Simulation summary

TASK on r²SCAN geometries run on SiGe (F-43m) with In replacing 0.926% of the Ge atoms (2.2×10²⁰ cm⁻³), ordered alloy phase, periodic dopants in the neutral charge state, undoped r2SCAN lattice vectors, spin-orbit effects omitted (remark: not checked against measurements) finished: folding-corrected band slope dE/dk at the Fermi surface relative to the undoped band's = 0.96, spectral weight retained by the unfolded band at E_F = 85 %, In-projected weight of the band at E_F = 3.5 %, projected weight of the undoped band on the atom to be replaced, at the Fermi surface = 0.6 %
LAK on r²SCAN geometries run on ZnO (P63mc) with Ti on 2.08% of the Zn sites (8.8×10²⁰ cm⁻³), periodic array of neutral dopants, at the undoped r2SCAN lattice, no spin-orbit coupling (remark: not checked against measurements) finished: folding-corrected band slope dE/dk at the Fermi surface relative to the undoped band's = 0.97, spectral weight retained by the unfolded band at E_F = 95 %, Ti-projected weight of the band at E_F = 2.7 %, projected weight of the undoped band on the atom to be replaced, at the Fermi surface = 0.9 %